Calculated properties

When YAG (YAG) [Ia-3d] is calculated with r2SCAN, the electron polaron level below the CBM is 1.03 eV and the self-trapping energy of the electron polaron is 0.25 eV. We ran r2SCAN on scandium rhodium antimonide (ScRhSb) [F-43m] and found that its bulk modulus B0 is 123 GPa. Measurements on ZrGeO4 (I41/a) find a bulk modulus of 238 GPa. When zirconium germanate [I41/amd] is calculated with r2SCAN, the bulk modulus B0 is 212 GPa. When a neutral N-site vacancy in hafnium zirconium nitride (HfZrN) [P3m1] (at the N-rich extreme) is calculated with r2SCAN, the defect formation enthalpy ΔHf is 4.06 eV. We ran HSEsol on Ag16Cd7TcSi8O32 [P1] and found that its atomic volume is 13.1 Å3/atom. We ran r2SCAN+rVV10 on a neutral Cd vacancy in chalcopyrite CdSnP2 [I-42d] and found that its net magnetic moment of the vacancy supercell relative to the pristine supercell is 0.00 μ_B. We ran r2SCAN on C in an interstitial position in intermetallic Ta5Rh [C2/m] and found that its binding energy Eb of one inserted C atom is 0.55 eV, its V(host + one C atom) − V(host) is 8.5 Å³ and its change in total cell magnetisation on addition of one carbon atom is 0.00 μ_B. When the (10-11) surface of intermetallic CaZn2 [P63/mmc] is calculated with r2SCAN, the surface energy per unit area is 0.89 J m-2. We ran r2SCAN+rVV10 on Sc6Mg5Hg [Cmmm] and found that its rigidity modulus is 34 GPa and its Young's modulus (Y) is 85 GPa. When CuMg3O4 [I4/mcm] is calculated with HSE06, the computed energy gap is 2.61 eV. We ran r2SCAN on the (31-1) surface of palladium sulfide (Pd5S2) [C2/c] and found that its WF is 5.00 eV. We ran r2SCAN on tungsten cadmium boride (W5CdB18) [P3m1] and found that its atomic volume is 9.6 Å3/atom. When Mg4ZnSe5 [R3m] is calculated with the study of doping limits (r2SCAN+rVV10, against HSE06's band edges), the CBM energy minus n-type Fermi-level pinning energy is -0.16 eV. We ran HSE06 on SnVO4 [I41md] and found that its maximum atomic magnetic moment μ_max is 0.82 μ_B, its magnetization is 0.00 T and its energy advantage of parallel spin alignment over the best alternative arrangement is -1 meV per magnetic atom. We ran r2SCAN+rVV10 on iron telluride [Cmme] and found that its net magnetic moment μ is 0.00 Bohr magnetons per atom. When CdAl4As4S [R3m] is calculated with r2SCAN, the mass density is 3.94 g/cm^3, the decomposition energy (negative if stable) is -11 meV atom⁻¹ and the cohesion energy is 3.66 eV per atom.